Simulation summary

DFT (LDA) gives In3Zr4Hf2Mg3 in P-1, triclinic (remark: doubtful: it includes the strain energy of another functional's geometry) a mixing enthalpy with respect to P4/mmm MgZr2In and P4/mmm MgHf2In of -0.158 meV/atom.